compound & space group & case & method & remark & work function φ [eV] \\
\hline
tetragonal zirconium titanium vanadium nitride (ZrTi$_2$V$_2$N$_5$) & #139 & (110) facet, 8.5 Å film & optB88-vdW & - & 3.25 \\
TaNb3O8 & Immm & (001) surface, 10.5 Å film & optPBE-vdW & - & 3.99 \\
monoclinic intermetallic Ni$_6$AuZn$_5$ & #10 & (001) facet, 18.7 Å film & BEEF-vdW & doubtful: the cell's symmetry or starting geometry may have kept it from a lower structure & 4.97 \\
Ba5CaMg4 & P4/mmm & (101) surface, 16.7 Å film & GGA-PBEsol & - & 2.73 \\
monoclinic intermetallic LaPdAuSn$_2$ & #11 & (010) facet, 4.6 Å film & r²SCAN & - & 4.22 \\
rhombohedral intermetallic Sr$_2$CuGa & #160 & (11-20) facet, 4.3 Å film & HSE & - & 2.74 \\
intermetallic Fe$_4$IrAl$_5$ & - & (110)-oriented slab, about 8 Å thick, with Ga for the outermost Al & GGA-PBEsol & - & 4.75 \\
orthorhombic intermetallic AuSn & #62 & (100) facet, 4.3 Å film & HSE & - & 4.34 \\